Within CCSD(T)//ωB97X-D3(BJ), the ZnCl2⁻ + H2O⁺ ion-pair channel of gas-phase ZnCl2(OH2) under electron impact (remark: not checked against measurements) is found to have a thermochemical threshold energy at 0 K of 12.09 eV.

Within PBE0-D3(BJ)//ωB97X-D3(BJ), the gas-phase dissociative ionization e⁻ + SnF4(SMe2) → SnF3(SMe2)⁺ + F + 2 e⁻ (remark: not checked against measurements) is found to have a thermochemical threshold energy at 0 K of 11.91 eV.

Within r²SCAN-D4//ωB97X-D3(BJ), the gas-phase ion-pair formation e⁻ + SnMe2 → SnMe⁺ + CH3⁻ + e⁻ (remark: not checked against measurements) is found to have a thermochemical threshold energy at 0 K of 9.16 eV.

Within ωB97M-V//ωB97X-D3(BJ), the gas-phase dissociative ionization e⁻ + SnH2(vinyl) → SnH2 + C2H3⁺ + 2 e⁻ (remark: not checked against measurements) is found to have a thermochemical threshold energy at 0 K of 10.52 eV.

the gas-phase ion-pair formation e⁻ + ZnMe(OH) → ZnMe⁺ + OH⁻ + e⁻ was studied in r²SCAN-D4//ωB97X-D3(BJ) (remark: not checked against measurements), where its thermochemical threshold energy at 0 K equals 10.09 eV.

the gas-phase dissociative electron attachment e⁻ + MoFCl5 → MoCl5 + F⁻ was studied in ωB97M-V//ωB97X-D3(BJ) (remark: not checked against measurements; far from the other functionals), where its thermochemical threshold energy at 0 K equals -0.83 eV.

the ionizing electron–molecule collision e + Sb(NH2) → NH2 + Sb⁺ + 2e in the gas phase was studied in ωB97M-V//ωB97X-D3(BJ) (remark: not checked against measurements; a ground state's spin is unsure; an atom's spin-orbit lowering may be too small), where its thermochemical threshold energy at 0 K equals 10.97 eV.

Within B2GP-PLYP-D3(BJ)//ωB97X-D3(BJ), the gas-phase ion-pair formation e⁻ + GaMe2(dmae) → GaMe2⁻ + dmae⁺ (rearranged) + e⁻ (dmae: 2-dimethylaminoethoxo) (remark: not checked against measurements) is found to have a thermochemical threshold energy at 0 K of 8.71 eV.

Within CCSD(T)//ωB97X-D3(BJ), e + AlH(NH2) → NH2 + AlH+ + 2e (dissociative ionization, gas phase) (remark: not checked against measurements) is found to have a thermochemical threshold energy at 0 K of 11.34 eV.

the gas-phase dissociative ionization e⁻ + GaMeBr2 → GaBr2⁺ + CH3 + 2 e⁻ was studied in B2GP-PLYP-D3(BJ)//ωB97X-D3(BJ) (remark: not checked against measurements), where its thermochemical threshold energy at 0 K equals 10.83 eV.

Within ωB97M-V//ωB97X-D3(BJ), the gas-phase ion-pair formation e⁻ + OsO2 → OsO⁺ + O⁻ + e⁻ (remark: not checked against measurements; a ground state's spin is unsure) is found to have a thermochemical threshold energy at 0 K of 13.77 eV.

Within CCSD(T)//ωB97X-D3(BJ), the dissociative attachment process e + HCOF → F⁻ + HCO in the gas phase (remark: not checked against measurements) is found to have a thermochemical threshold energy at 0 K of 1.77 eV.

the gas-phase ion-pair formation e⁻ + MgCl(NHMe) → Mg(NHMe)⁺ + Cl⁻ + e⁻ was studied in r²SCAN-D4//ωB97X-D3(BJ) (remark: not checked against measurements), where its thermochemical threshold energy at 0 K equals 8.31 eV.

Within CCSD(T)//ωB97X-D3(BJ), the gas-phase dissociative ionization e⁻ + CH3 → CH2 + H⁺ + 2 e⁻ (remark: not checked against measurements) is found to have a thermochemical threshold energy at 0 K of 18.30 eV.

Within r²SCAN-D4//ωB97X-D3(BJ), the dissociative attachment process e + SiF3Br → F⁻ + SiF2Br in the gas phase (remark: not checked against measurements) is found to have a thermochemical threshold energy at 0 K of 3.36 eV.

Within PBE0-D3(BJ)//ωB97X-D3(BJ), e + NiBr(NH2) → NH2 + NiBr+ + 2e (dissociative ionization, gas phase) (remark: not checked against measurements; a ground state's spin is unsure) is found to have a thermochemical threshold energy at 0 K of 11.90 eV.

Within ωB97M-V//ωB97X-D3(BJ), the gas-phase dissociative ionization e⁻ + LaH(vinyl)2 → LaH(vinyl) + C2H3⁺ + 2 e⁻ (remark: not checked against measurements) is found to have a thermochemical threshold energy at 0 K of 11.94 eV.

the gas-phase ion-pair formation e⁻ + BH2(OMe) → BH2⁺ + OCH3⁻ + e⁻ was studied in CCSD(T)//ωB97X-D3(BJ) (remark: not checked against measurements), where its thermochemical threshold energy at 0 K equals 12.70 eV.

ion-pair dissociation of gaseous CH into C⁺ and H⁻ by electron impact was studied in PBE0-D3(BJ)//ωB97X-D3(BJ) (remark: not checked against measurements), where its thermochemical threshold energy at 0 K equals 14.34 eV.

Within CCSD(T)//ωB97X-D3(BJ), O⁻ formation from gaseous ZrOI by electron-induced ion-pair dissociation, leaving ZrI⁺ (remark: not checked against measurements; some of this molecule's thresholds have a large triples correction) is found to have a thermochemical threshold energy at 0 K of 13.05 eV.

the gas-phase dissociative electron attachment e⁻ + SbH2Ph → SbHPh⁻ + H was studied in CCSD(T)//ωB97X-D3(BJ) (remark: not checked against measurements), where its thermochemical threshold energy at 0 K equals 1.24 eV.

the dissociative attachment process e + CF3OCH3 → F⁻ + CH3OCF2 in the gas phase (parent molecule: methyl trifluoromethyl ether) was studied in PBE0-D3(BJ)//ωB97X-D3(BJ) (remark: not checked against measurements), where its thermochemical threshold energy at 0 K equals 2.08 eV.

Within B2GP-PLYP-D3(BJ)//ωB97X-D3(BJ), Cl atom elimination from PbCl2 upon gas-phase electron capture to leave the PbCl⁻ anion (remark: not checked against measurements) is found to have a thermochemical threshold energy at 0 K of 2.19 eV.

Within r²SCAN-D4//ωB97X-D3(BJ), dissociative electron attachment to gas-phase FeCl(CO)4 producing FeCl(CO)3⁻ and CO (remark: not checked against measurements; the double hybrid and the other functionals disagree) is found to have a thermochemical threshold energy at 0 K of -1.72 eV.